optB88-vdW on rev-vdW-DF2 geometries predicts that an ordered monolayer of the carboxylic acid C13H23F3O2 (R-COOH → RCOO* + ½ H2, R = 12,12,12-trifluorododecyl) on bare Cu(100) substrate (coverage 3.94 molecules nm⁻², 1 per surface cell) (remark: not checked against measurements; noisy by about 0.05 eV) has a surface work function prior to functionalisation of 4.84 eV.